Calculated properties

At the HSE06 level, Mg4IrNiIn2 in P-6m2, hexagonal shows a density of states within about 0.2 eV of the Fermi level of 0.449 states/eV per atom.

At the PET-OMat-S (machine-learned potential) level, WFe2AuN in P4/mmm, tetragonal (remark: not the ground state) shows a shear modulus (Hill average) of 75.35 GPa, a Young's modulus (Hill average) of 197.6 GPa, an elastic constant C11 of 237.6 GPa, an elastic constant C12 of 150.2 GPa, an elastic constant C13 of 91.42 GPa and an elastic constant C33 of 454.9 GPa.

At the PBEsol level, NiMo8 in I4/mmm (remark: without LO-TO splitting) shows a highest zone-center phonon of 246 cm⁻¹.

At the r2SCAN level, Mg3Cu4Ga in I4/mmm, tetragonal shows a formation energy of -0.10 eV per atom.